Computed values

DFT (PBEsol) run on Co2PdSi2 (space group P3m1) finished: net moment = 0.2 μB/atom